DFT results

We ran LDA on Tl4BiO2F3 (space group P4/nmm) and found that its total magnetic moment per atom is 0.00 Bohr magnetons per atom.
We ran r2SCAN+rVV10 on K2NiO3 (space group Cmcm, orthorhombic) and found that its total magnetic moment per atom is 0.00 Bohr magnetons per atom.
We ran r2SCAN on CoIr2Pd2 (space group R-3m, rhombohedral) and found that its total magnetic moment per atom is 0.00 Bohr magnetons per atom.
When MnAl2O4 spinel (space group Fd-3m, cubic) is calculated with PBE, the total magnetic moment per atom is 0.00 Bohr magnetons per atom.
When Cs3CuF5 (space group C2/c) is calculated with r2SCAN, the total magnetic moment per atom is 0.00 Bohr magnetons per atom.
We ran PBE on Fe3Co3As2S (space group P-62m, hexagonal) and found that its total magnetic moment per atom is 0.66 Bohr magnetons per atom.
When RbPdF3 (space group Pm-3m) is calculated with PBE, the total magnetic moment per atom is 0.00 Bohr magnetons per atom.
When Li7N2Cl (space group C2/m, monoclinic) is calculated with r2SCAN, the total magnetic moment per atom is 0.00 Bohr magnetons per atom.
We ran HSE06 on beta-MgH2 (space group Pa-3, cubic) and found that its total magnetic moment per atom is 0.00 Bohr magnetons per atom.
We ran HSE06 on chalcopyrite LiGaTe2 (space group I-42d, tetragonal) and found that its total magnetic moment per atom is 0.00 Bohr magnetons per atom.
When TlPdF3 (space group Pm-3m) is calculated with HSE06, the total magnetic moment per atom is 0.00 Bohr magnetons per atom.
When Rb3ScF6 (space group R-3) is calculated with r2SCAN, the total magnetic moment per atom is 0.00 Bohr magnetons per atom.
We ran r2SCAN on zinc blende ScP and found that its total magnetic moment per atom is 0.00 Bohr magnetons per atom.
We ran r2SCAN+rVV10 on RbNaIn2Te4 (space group I422, tetragonal) and found that its total magnetic moment per atom is 0.00 Bohr magnetons per atom.
We ran HSEsol on SrMgP2Se6 (space group P-31c) and found that its total magnetic moment per atom is 0.00 Bohr magnetons per atom.
We ran PBE on Na3Ni2SbO6 (space group C2/m) and found that its total magnetic moment per atom is 0.00 Bohr magnetons per atom.
We ran r2SCAN on SrBr2 (space group Pbcn, orthorhombic) and found that its total magnetic moment per atom is 0.00 Bohr magnetons per atom.
When Ti2Pd2Sn (space group P4/mbm, tetragonal) is calculated with r2SCAN (remark: the magnetic order is undecided), the total magnetic moment per atom is 0.05 Bohr magnetons per atom.
We ran r2SCAN on Rb3YF6 (space group Fm-3m, cubic) and found that its total magnetic moment per atom is 0.00 Bohr magnetons per atom.
When Y2CI2 (space group P-3m1, trigonal) is calculated with PBE, the total magnetic moment per atom is 0.00 Bohr magnetons per atom.
We ran r2SCAN on MoIr3 (space group Pm-3m) and found that its total magnetic moment per atom is 0.10 Bohr magnetons per atom.
We ran r2SCAN+rVV10 on perovskite CaZrS3 (space group Pnma, orthorhombic) and found that its total magnetic moment per atom is 0.00 Bohr magnetons per atom.
We ran r2SCAN+rVV10 on BaBiBS4 (space group P21/m) and found that its total magnetic moment per atom is 0.00 Bohr magnetons per atom.
When RbFe2F7 (space group P4/mbm, tetragonal) is calculated with r2SCAN+U, the total magnetic moment per atom is 0.00 Bohr magnetons per atom.